When monoclinic ordered NiSi0.25Ge0.75 [Pm, #6] (ε_biax = -2.4% in the (100) plane, all other strains zero) is calculated with DFT (PBEsol), the DOS near EF (about ±0.2 eV) is 0.250 states/eV per atom, the E(ε) − E(0) is 18.36 meV atom⁻¹ and the mean biaxial stress (tension positive) is -9.637 GPa.
When hexagonal Re1 S4 W1 [P-6m2, #187] (P = 6 GPa) is calculated with r2SCAN+rVV10, the DOS near EF (about ±0.2 eV) is 0.548 states/eV per atom.
When tetragonal Cu1 N2 Rb1 Sc1 [P-4m2, #115] is calculated with r2SCAN meta-GGA, the DOS near EF (about ±0.2 eV) is 0.182 states/eV per atom, the spin polarization near the Fermi level is 34.65 % and the largest atomic spin magnetic moment is 0.356 μB.
When orthorhombic Nb2 Si6 Ti1 [C222, #21] is calculated with DFT (PBE), the DOS near EF (about ±0.2 eV) is 0.258 states/eV per atom.